In on Hf's site in HfO2 in P42/nmc was studied in HSE06 (remark: the host's gap may be too narrow; not checked against measurements), where its transition level above valence band (-1/-3) equals 5.42 eV and its transition level below conduction band (-1/-3) equals 0.89 eV. SiH2I2 adsorbed on Si-terminated NbSi2(10-12) was studied in RPBE//rev-vdW-DF2 (remark: the same calculation in rev-vdW-DF2 missed its lab check; an adsorbate has partly split; some starts fell apart, so it may be short-lived), where its adsorption energy (negative if bound) equals -0.36 eV and its formation energy (against HI(g), SiH4(g) and H2(g)) equals -1.59 eV. Within LDA, P42/nmc-phase HfO$_{2}$ whose cation sites are 6.25% Nd and whose O sites are 1.56% vacant, the vacancies compensating the dopant (clamped to the polar phase's (111) plane at +2% biaxial strain, in its own lowest orientation, one quasi-random Hf30Nd2O63 cell) (remark: not checked against measurements; the tetragonal cell is distorted, and is tetragonal only on average) is found to have a shortest edge of the pseudocubic cell of 5.066 Å, a middle edge of the pseudocubic cell of 5.110 Å and a longest edge of the pseudocubic cell of 5.128 Å. Within scalar-relativistic Hartree-Fock, the neon–nickel neutral-atom pair in isolation (lowest electronic state found, relative to the separate atoms) (remark: not checked against measurements) is found to have an interaction energy (1.6 Å apart) of 3.365 eV, an interaction energy (1.8 Å apart) of 1.813 eV, an interaction energy (2 Å apart) of 1.103 eV, an interaction energy (2.2 Å apart) of 0.710 eV, an interaction energy (2.4 Å apart) of 0.462 eV and an interaction energy (2.6 Å apart) of 0.299 eV. Within r2SCAN + T-matrix and Boltzmann transport, the point defect O$_{C}$ in cubic C in Fd-3m (neutral, 2 unpaired electrons, 1e20 defects/cm³, 300 K, relaxation-time approximation) (remark: this method missed its lab check; leaves out scattering by the defect's spin or reorientation) is found to have a phonon frequency (below which 50% of the heat is carried) of 6.2 THz and a phonon mean free path (below which 50% of the heat is carried) of 1300 nm. the aqueous cleavage of the Si-C bond of Si(OH)F2-CH3 (a cluster model of a low-k organosilicate) by HF2⁻ (3 further explicit waters, etchant at 1 mol/L, an alternative to the lowest path found, associative path) was studied in ωB97M-V/C-PCM//B3LYP-D4 (remark: this method missed its lab check), where its Gibbs energy barrier at 25 °C (largest rise from the reactants or any minimum reached first) equals 143.0 kJ/mol. (Al, Nb) co-doped Ruddlesden-Popper Sr$_{3}$Ti$_{2}$O$_{7}$ (1 Al and 1 Nb on Ti sites per 2 formula units) (lowest arrangement found, stress-free, space group Amm2, the ideal Ruddlesden-Popper cell's axes a ≤ b) was studied in PBEsol (remark: not checked against measurements), where its lattice constant a equals 3.877 Å, its lattice constant b equals 3.877 Å, its lattice constant c equals 20.293 Å, its volume per formula unit equals 152.54 Å³ and its mean bond angle at the anions that join octahedra equals 178.5 degrees. the gas-phase reaction Al(CH3CH(CH3)O)(CH3)2 + cyclo[OSiH2OSiH2OSiH2OSiH2] → Al(OSiH2OSiH2OSiH2OSiH2OCH(CH3)2)(CH3)2 (second reactant: a molecular model of a siloxane ring of four Si; surface modeled: silica) was studied in r2SCAN-D4//ωB97X-D3(BJ) (remark: not checked against measurements), where its transition-state enthalpy at 298 K (relative to the separated reactants, singlet path, step 2 of 2) equals -89.0 kJ/mol.